bare Si0.5Ge0.5(100), with buckled dimers (p(2×2)), Pt atom (in C8H13Pt; bonded to 3 C, and to Ge of the surface) of reacted Pt(MeCp)Me3 (split into C8H13Pt (on Ge and Si) and CH3 (on Si)), coverage 0.82 per nm² by r2SCAN+rVV10 (remark: one random arrangement of the alloy; other products may be lower) => shortest Pt–C bond 2.01 Å, length of the longest platinum–carbon bond 2.29 Å, Pt–Ge(surf) bond length 2.41 Å, height relative to the topmost heavy atom of the surface before adsorption 1.6 Å